## BaIn2S2Se2 (Cccm)
PBEsol results
remark: without LO-TO splitting
ω_max(Γ): 328 cm^-1

## La₂InGe (Amm2)
SevenNet-0 (machine-learned potential) results
remark: without LO-TO splitting
ω_max(Γ): 131 cm^-1